Crystal & System & Theory & Remark & Electron barrier (interface that the polarization points away from) [eV] & Electron barrier (interface that the polarization points toward) [eV] & Hole barrier (interface that the polarization points away from) [eV] & Hole barrier (interface that the polarization points toward) [eV] \\
\hline
shorted SrRuO$_{3}$(001)/BaTiO$_{3}$(001)/SrRuO$_{3}$(001) MFM stack (tetragonal P4mm ferroelectric, RuO$_{2}$ electrode termination) & 17 cation planes thick, ending in BaO, cubic perovskite SrRuO3 strained to fit the film, abrupt single-domain model, with Sr in place of all the outermost cations at its top interface, polarized away from the top interface & RPBE on r²SCAN+rVV10 geometries & the same calculation in HSE06 missed its lab check; sensitive to spin; a band edge may be pinned at the Fermi level & 0.91 & 0.18 & 0.97 & 1.71 \\